When intermetallic SrAuSn$_{3}$ (Cmmm, #65) is calculated with r²SCAN, the enthalpy of formation is -0.4 eV atom⁻¹.
When S$_{3}$SiSn (P2$_{1}$/c, #14) is calculated with r²SCAN+rVV10, the enthalpy of formation is -0.7 eV atom⁻¹.
When W5Mo6Al (Immm) is calculated with r²SCAN, the ε$_{2}$^inter(0.5 eV) is 105, the ε$_{2}$^inter(0.75 eV) is 53, the ε$_{2}$^inter(1 eV) is 47, the ε$_{2}$^inter(1.25 eV) is 38, the ε$_{2}$^inter(1.5 eV) is 34 and the ε$_{2}$^inter(2 eV) is 28.
When Al$_{3}$Ir$_{2}$NiScZr$_{2}$ (Amm2, #38) is calculated with r²SCAN, the atomic volume is 17 Å³ per atom.
When Hf$_{2}$PdSi$_{2}$ (hafnium palladium silicide) (P4/mbm, #127) is calculated with HSE06, the calculated bandgap energy is 0.0 eV.
We ran r²SCAN on intermetallic SrMgZn$_{11}$ (C2/m, #12) and found that its mean Bader atomic volume of strontium is 18.4 Å^3, its mean Bader atomic volume of magnesium is 6.0 Å^3 and its mean Bader atomic volume of zinc is 17.3 Å^3.
We ran r²SCAN on AsCaNi$_{2}$Si (I4mm, #107) and found that its absolute value of eQV_zz/h at the arsenic nucleus is 75.1 MHz and its As NQR frequency ν$_{NQR}$ (highest line) is 37.5 MHz.
We ran r²SCAN+U on HgNiGe2O6 (C2/c) and found that its distance between the nearest germanium and oxygen atoms is 1.74 Å, its distance between the nearest nickel and oxygen atoms is 2.03 Å and its distance between the nearest mercury and oxygen atoms is 2.18 Å.
When Cs3OsF7 (P4/mbm) is calculated with r²SCAN, the opposite-spin valence band edge below the VBM is 0.61 eV and the spin splitting between the conduction band edges is 2.41 eV.
We ran r²SCAN on CaCuP (calcium copper phosphide) (P6$_{3}$/mmc, #194) and found that its PDOS(E$_{F}$) of calcium 3d orbitals per eV per atom of Ca is 0.068, its PDOS(E$_{F}$) of copper 3d orbitals per eV per atom of Cu is 0.002 and its PDOS(E$_{F}$) of phosphorus 3p orbitals per eV per atom of P is 0.006.
When C17H12BrFN2O2 (P-1) is calculated with HSE06, the calculated bandgap energy is 2.8 eV.
When Sc3VO7 (C2221) is calculated with r²SCAN + SOC, the E$_{g}$ (r2SCAN+SOC) is 1.81 eV.
We ran r²SCAN on AgAu6Ga (Amm2) (remark: metallic, and in good metals electrons carry most of the heat) and found that its Pugh's ratio B/G is 8.94, its longitudinal acoustic velocity is 3.10 km/s, its sound velocity v$_{T}$ (shear mode) is 0.97 km/s, its v$_{m}$ is 1.10 km/s, its T$_{Debye}$ is 127 K and its theoretical minimum κ$_{L}$ is 0.42 W/m-K.
When yttrium chloride (C2/m, #12) is calculated with r²SCAN+rVV10, the elastic stiffness constant C$_{46}$ is -1.0 GPa.
When PoRa (Fm-3m, #225) is calculated with HSE06, the calculated bandgap energy is 2.2 eV.
We ran r²SCAN on PdAs (palladium arsenide) (P6$_{3}$/mmc, #194) and found that its hyperbolic window width is 0.00 eV and its average interband dielectric loss factor ε″ over the 800–2500 nm band is 41.